Calculated properties

Task: estimate the r2SCAN ΔSCF on r2SCAN+rVV10 geometries result for a surface Ti atom (bonded to 7 Si, and to O of the adsorbate; 0.1 Å above the adsorbate-free surface's top heavy atom; one of 2 alike) beside intact adsorbed RuO4 on clean (001)-oriented C54 TiSi2 surface (coverage 0.64 per nm²) (remark: its lab check passed, but had no case like this; the thin slab distorts; the surface is metastable, as it has a lower form; partly dissociated, with a bond stretched by over 18%; its calibration, in a metal, may not carry over; at best metastable, as a reacted form is lower; a bond of the surface opens).
Answer: E_B(Ti 2p3/2) (E_F = 0, calibrated to one experimental line) 454.16 eV

Task: estimate the RPBE ΔSCF on r2SCAN+rVV10 geometries result for a surface Ti atom (bonded to 5 N, and to Sn of the adsorbate; 0.1 Å below the adsorbate-free surface's top heavy atom) beside reacted Sn(NMe2)4 (split into C6H18N3Sn (on Ti) and C2H6N (on Ti)) on TiN(100) (clean surface) (coverage 0.86 per nm²) (remark: its lab check passed, but had no case like this; its calibration, in a metal, may not carry over; other products may be lower).
Answer: E_B(Ti 2p3/2) (E_F = 0, calibrated to one experimental line) 454.69 eV